Simulation summary

| Compound | Space group | Functional | Density [g/cm³] | Energy above competing phases [meV/atom] | Cohesive energy [eV/atom] | States at Fermi level [per eV per atom] |
|---|---|---|---|---|---|---|
| ZrTi3N4 | R-3m | r²SCAN | 5.96 | 46 | 6.76 | 0.40 |